Simulation summary

At the TASK level, a neutral Nb vacancy (13-fold site) in Nb2Te (space group P4/nmm) (24-atom cell) shows a DOS near EF (about ±0.4 eV) of 0.520 states/eV per atom.
According to DFT (PBEsol), L12 ScAl3 (space group Pm-3m) has a DOS near EF (about ±0.4 eV) of 0.325 states/eV per atom.
At the DFT (PBEsol) level, a neutral vacancy on the oxygen sublattice (V_O) in Ag3O (space group P-31m) (24 atoms per supercell) shows a DOS near EF (about ±0.4 eV) of 0.159 states/eV per atom.
According to r2SCAN meta-GGA, Ga10Fe2TaHf (space group I4/mmm) has a DOS near EF (about ±0.4 eV) of 0.402 states/eV per atom and an energy relative to the composition-weighted average of TaFeGa5 and HfFeGa5 in their P4/mmm forms of -0.110 meV per atom.
At the HSE06 hybrid DFT level, a neutral gallium antisite on the ruthenium site (Ga_Ru) in GaRuSr2 (space group R3m) (28 atoms per supercell) shows a DOS near EF (about ±0.4 eV) of 0.568 states/eV per atom.
At the v2-sregTM level, L12 TaRh3 (space group Pm-3m) shows a DOS near EF (about ±0.4 eV) of 0.598 states/eV per atom.
At the DFT (PBEsol) level, a neutral vacancy on the arsenic sublattice (V_As) (4-fold site) in PdYAs2 (space group C2/m) (32 atoms per supercell) (remark: doubtful: it relaxed to a cell whose proportions differ from the given one's by over 8%) shows a DOS near EF (about ±0.4 eV) of 0.614 states/eV per atom.
At the HSE06 hybrid DFT level, BiCa8Sb5 (space group I-4) shows a DOS near EF (about ±0.4 eV) of 0.515 states/eV per atom.
According to r2SCAN+D3(BJ), a neutral vacancy on the silver sublattice (V_Ag) in Cu3Ag2 (space group P4_2/m) (30 atoms per supercell) has a DOS near EF (about ±0.4 eV) of 0.276 states/eV per atom.
According to DFT (PBEsol), Y substituting for Th in ThOs2 (space group Fd-3m) (12.5% Y) has a DOS near EF (about ±0.4 eV) of 0.928 states/eV per atom.
According to r2SCAN meta-GGA, a palladium substitutional (Pd_V) in body-centered cubic vanadium (sublattice concentration 1/32) has a DOS near EF (about ±0.4 eV) of 1.447 states/eV per atom.
According to r2SCAN+SOC, neutral boron in an interstitial position (B_i) in Nb3SiN (space group Cmcm) (30 atoms per supercell) has a DOS near EF (about ±0.4 eV) of 0.445 states/eV per atom.
According to DFT (PBEsol), yttrium-site tantalum (Ta_Y) in RuY3Mg7 (space group P6_3/mmc) (sublattice concentration 1/12) has a DOS near EF (about ±0.4 eV) of 0.658 states/eV per atom.
According to optB86b-vdW, CoTa2Ti2 (space group I4/mmm) (remark: doubtful: the average over energy may be far from the value at the Fermi level itself, and can even change the other way) has a DOS near EF (about ±0.4 eV) of 1.157 states/eV per atom.
At the r2SCAN meta-GGA level, titanium-site vanadium in TiHf3As4 (space group P3m1) (sublattice concentration 1/4) shows a DOS near EF (about ±0.4 eV) of 0.379 states/eV per atom, a degree of spin polarisation around EF of 2.22 %, a total magnetic moment per cell of 0.972 μB and a maximum site-projected spin moment of 2.063 μB.
According to optB88-vdW, As substituting for Sb in A15 V3Sb (space group Pm-3n) (1 in 8) has a DOS near EF (about ±0.4 eV) of 0.877 states/eV per atom.